First-principles data

formula; space group; experimental value; method; result
LaCuTeS; #14; -; r2SCAN+rVV10; "mass per unit volume 6.44 g/cm3; formation energy ΔE_cp relative to the most competing phases -27 meV/atom; energy of cohesion 5.00 eV per atom"
C2SF6; #2; -; r2SCAN+rVV10; "mass per unit volume 2.41 g/cm3; energy of cohesion 3.79 eV per atom"
Ni2H; Pbcn; -; DFT-r2SCAN; "mass per unit volume 8.52 g/cm3; formation energy ΔE_cp relative to the most competing phases 54 meV/atom; energy of cohesion 3.84 eV per atom; total density of states (TDOS) at E_F 1.26 per eV per atom"
PdAlF7; #20; -; DFT-r2SCAN; "mass per unit volume 4.38 g/cm3; formation energy ΔE_cp relative to the most competing phases 64 meV/atom; energy of cohesion 3.95 eV per atom"
L12 Pd3Pb; -; density 13.32 g/cm³ (synthetic); DFT-PBEsol; "mass per unit volume 13.29 g/cm3; total density of states (TDOS) at E_F 0.20 per eV per atom"
CoMn2O4; I41/amd; -; r2SCAN+U; "mass per unit volume 5.07 g/cm3; formation energy ΔE_cp relative to the most competing phases -28 meV/atom"
PtInSn; #216; -; DFT-r2SCAN; "mass per unit volume 10.72 g/cm3; formation energy ΔE_cp relative to the most competing phases -26 meV/atom; energy of cohesion 4.34 eV per atom; total density of states (TDOS) at E_F 0.30 per eV per atom"
CsTa6W3Si18N36; P-6m2; -; DFT-r2SCAN; "mass per unit volume 5.29 g/cm3; formation energy ΔE_cp relative to the most competing phases 50 meV/atom; energy of cohesion 6.29 eV per atom; total density of states (TDOS) at E_F 0.11 per eV per atom"
MoO2; #62; "MoO2 (P21/c): cohesive energy 6 eV per atom (heat of atomization of crystalline solid); MoO2 (distorted rutile, P21/c): density 6.47 g/cm³"; DFT-r2SCAN; "mass per unit volume 6.57 g/cm3; formation energy ΔE_cp relative to the most competing phases 6 meV/atom; energy of cohesion 5.87 eV per atom"
CaPtAl; #62; -; DFT-r2SCAN; "mass per unit volume 7.29 g/cm3; formation energy ΔE_cp relative to the most competing phases -17 meV/atom; energy of cohesion 4.82 eV per atom; total density of states (TDOS) at E_F 0.42 per eV per atom"
Mg3Ag; #194; -; DFT-r2SCAN; "mass per unit volume 3.79 g/cm3; formation energy ΔE_cp relative to the most competing phases 20 meV/atom; energy of cohesion 2.11 eV per atom; total density of states (TDOS) at E_F 0.29 per eV per atom"
Al2Te3; #122; "Al2Te3 (hexagonal, P63mc): density 4.5 g/cm³; Al2Te3 (phase not stated): cohesive energy 3.36 eV per atom (heats of formation)"; DFT-r2SCAN; "mass per unit volume 2.08 g/cm3; formation energy ΔE_cp relative to the most competing phases 70 meV/atom; energy of cohesion 3.29 eV per atom"
PbHf2GeTe2; #194; -; r2SCAN+rVV10; "mass per unit volume 9.44 g/cm3; formation energy ΔE_cp relative to the most competing phases 87 meV/atom; energy of cohesion 4.92 eV per atom; total density of states (TDOS) at E_F 0.34 per eV per atom"
Mn5As4; #36; -; DFT-r2SCAN; "mass per unit volume 6.12 g/cm3; formation energy ΔE_cp relative to the most competing phases 22 meV/atom; energy of cohesion 3.48 eV per atom; total density of states (TDOS) at E_F 0.35 per eV per atom"
InOF; P63mc; InOF (Fddd): density 6.6 g/cm³; r2SCAN+rVV10; "mass per unit volume 6.88 g/cm3; formation energy ΔE_cp relative to the most competing phases 116 meV/atom; energy of cohesion 4.37 eV per atom"
MgPtBi; F-43m; -; r2SCAN+rVV10; "mass per unit volume 10.66 g/cm3; energy of cohesion 4.07 eV per atom; total density of states (TDOS) at E_F 0.37 per eV per atom"
KBiO3; #167; -; DFT-r2SCAN; "mass per unit volume 5.75 g/cm3; formation energy ΔE_cp relative to the most competing phases -54 meV/atom; energy of cohesion 3.62 eV per atom"
La3SiN; #221; -; DFT-r2SCAN; "mass per unit volume 6.04 g/cm3; formation energy ΔE_cp relative to the most competing phases 46 meV/atom; energy of cohesion 5.19 eV per atom; total density of states (TDOS) at E_F 0.60 per eV per atom"
GaRhSiO5; #58; -; DFT-r2SCAN; "mass per unit volume 4.95 g/cm3; formation energy ΔE_cp relative to the most competing phases 63 meV/atom; energy of cohesion 5.40 eV per atom"
Ti2MoN3; #166; -; DFT-r2SCAN; "mass per unit volume 6.69 g/cm3; formation energy ΔE_cp relative to the most competing phases 104 meV/atom; energy of cohesion 6.27 eV per atom; total density of states (TDOS) at E_F 0.51 per eV per atom"
Pm30SnN30S; #148; -; HSEsol; "mass per unit volume 8.15 g/cm3; formation energy ΔE_cp relative to the most competing phases 39 meV/atom"
UPt6Pb; P4/mmm; -; DFT-r2SCAN; "mass per unit volume 19.02 g/cm3; formation energy ΔE_cp relative to the most competing phases 65 meV/atom; energy of cohesion 5.78 eV per atom; total density of states (TDOS) at E_F 0.32 per eV per atom"
Ce2HfN3; P-3m1; -; DFT-r2SCAN; "mass per unit volume 9.66 g/cm3; formation energy ΔE_cp relative to the most competing phases 30 meV/atom; energy of cohesion 6.56 eV per atom; total density of states (TDOS) at E_F 0.46 per eV per atom"
La3CAs; Pnma; -; DFT-r2SCAN; "mass per unit volume 6.65 g/cm3; energy of cohesion 5.28 eV per atom; total density of states (TDOS) at E_F 0.421 per eV per atom"